- BaFe2O2Se2 (C2/m): r2SCAN crystal density 4.62 g/cm^3, formation energy with respect to competing phases 77 meV atom⁻¹, energy of cohesion 4.68 eV/atom